Calculations on La<sub>2</sub>YSe<sub>3</sub> (P-3m1, trigonal) with r2SCAN+rVV10 yield an atomic volume of 26.5 A^3/atom. With r²SCAN, we obtain for Ca<sub>2</sub>Ni<sub>3</sub>ZnSi<sub>4</sub> (P-4m2, tetragonal) an atomic volume of 15.4 A^3/atom. Calculations on Y<sub>3</sub>Sb<sub>2</sub>As (I4/mmm, tetragonal) with r2SCAN+rVV10 yield an atomic volume of 27.9 A^3/atom. With r²SCAN, we obtain for Sc<sub>2</sub>RhPtGa<sub>4</sub> (Amm2, orthorhombic) an atomic volume of 16.7 A^3/atom.